Simulation summary

## Bi5Nb3O16 in P2, (001) surface
r²SCAN results
E_surf: 0.72 J/m^2